Within r²SCAN, GaInLa3Pt3Sn (Pm, monoclinic) is found to have a mass density of 10.39 g/cm^3, an average nearest-neighbor distance of 2.887 Å, an a-axis lattice constant of 7.546 Å, a unit-cell edge length b of 4.189 Å, a unit-cell parameter c of 7.593 Å and an interaxial angle β in the conventional cell of 119.6 °. A neutral Mn-on-Ca antisite (site 3 of 5) in Ca5MnP4 (Cm) (30-atom cell, from the pure elements) was studied in r²SCAN (remark: not the ground state), where its formation energy equals 2.40 eV. Ag4AlAu (Cmmm, orthorhombic) was studied in PET-OMat-S (machine-learned potential), where its wavenumber of the lowest-lying optical phonon at the Brillouin zone centre (negative if imaginary) equals 61.85 cm⁻¹. The (11-20) face of HgSeTeZn (P3m1, trigonal) (8.6 Å film) was studied in r²SCAN, where its EA equals 4.15 eV. A neutral vacant C site in CY5 (R-3m, rhombohedral) (24-atom cell) was studied in BEEF-vdW, where its DOS near E_F (about ±0.4 eV) equals 1.386 states/eV per atom. Within r²SCAN, a substitutional Sn impurity at the Sb site (6-fold site) in CaSb4V3 (Fmmm, orthorhombic) (1 in 16) is found to have an a-axis lattice constant of 5.590 Å, a unit-cell edge length b of 9.741 Å, a unit-cell parameter c of 24.20 Å, an average bond length at the dopant site (6 nearest neighbors) of 2.769 Å and a lattice volume change on a per-atom basis of -0.041 %. Within PBEsol, a substitutional Bi impurity at the Si site (site 2 of 2) in NbO8ScSi2 (I-4, tetragonal) (1 in 4) is found to have a substitution energy E_sub of 6.55 eV. A neutral vacant Mo site in Cr4Mo (I4/m, tetragonal) (25-atom cell, Mo-rich) was studied in LDA (remark: doubtful: it includes the strain energy of another functional's geometry), where its formation energy equals 3.48 eV. Ca3IrPdSr2 (P-1, triclinic) was studied in r²SCAN, where its V/N equals 31.0 Å3/atom. Within MACE-MPA-0 (machine-learned potential), a neutral vacant Cd site (site 2 of 2) in CdS2Zn (Pmm2, orthorhombic) (24-atom cell, from the pure elements) is found to have a formation energy of 3.22 eV. Within PBEsol, a substitutional Rh impurity at the Mo site in A15 GeMo3 (1 in 24) is found to have a DOS near E_F (about ±0.4 eV) of 0.558 states/eV per atom. Within TM, PS3Sb (Pmn21, orthorhombic) (remark: doubtful: it includes the strain energy of another functional's geometry) is found to have an enthalpy of formation of -0.18 eV/atom. Within SOGGA, O7P2V (P21, monoclinic) is found to have a largest on-site spin moment of 0.989 μB. The (11-20) face of Bi2O6U (P-3m1, trigonal) (3.9 Å film) was studied in PBEsol, where its calculated band gap equals 2.19 eV. Within HSE12s, a substitutional vanadium impurity at the Cr site in C2CrSc2 (C2/m, monoclinic) (1 in 6) is found to have a DOS near E_F (about ±0.4 eV) of 0.420 states/eV per atom. Within HSE06, the (001) surface of InGaTe3 (P21/c) (16.6 Å film) is found to have an average nearest-neighbor distance of 2.635 Å, a z_max − z_min of the slab's atomic positions of 15.77 Å and a min. internuclear distance of 2.502 Å. AlBa6Ga3Ge2Si2 (P1, triclinic) was studied in r²SCAN, where its mass density equals 4.813 g/cm^3, its average nearest-neighbor distance equals 2.939 Å, its a-axis lattice constant equals 6.672 Å, its unit-cell edge length b equals 6.672 Å, its unit-cell parameter c equals 10.46 Å and its mean bond length at the Al site for 3-fold coordination equals 2.536 Å. Within HSE06, the (110) face of LaO6Sc2Y (Pmn21, orthorhombic) (9.3 Å film) is found to have an E_surf of 1.81 J m-2. Within PET-OMat-S (machine-learned potential), a neutral In vacancy (site 2 of 2) in Ag15In4Sb (P4/mmm) (40-atom cell, from the pure elements) is found to have a formation energy of 0.72 eV. A neutral Zn vacancy in Mg6ZnGa (Amm2) (32-atom cell) was studied in LDA, where its DOS near E_F (about ±0.4 eV) equals 0.355 states/eV per atom. Zn substituting for Ge in Hf2Ti2GeSi7 (C2) (1 in 4) was studied in r²SCAN+D3(BJ), where its substitution energy E_sub equals 0.85 eV. Within PBEsol, the (100) face of AgLuTe2 (P-421m, tetragonal) (10.3 Å film) is found to have an E_surf of 0.54 J m-2. Al3Fe4Mn (P4/mmm, tetragonal) was studied in PBEsol, where its elastic constant C44 equals 163.5 GPa, its largest on-site spin moment equals 1.785 μB, its ν_H equals 0.250, its v_L (polycrystal) equals 7.390 km s⁻¹, its polycrystalline transverse sound velocity equals 4.265 km s⁻¹ and its θ_D from the mean sound velocity equals 630.0 K. Within TM, the neutral Kr interstitial in Ga2GeSr2 (C2/m, monoclinic) (30-atom cell, from the pure elements) (remark: doubtful: it includes the strain energy of another functional's geometry) is found to have a formation energy of 3.00 eV.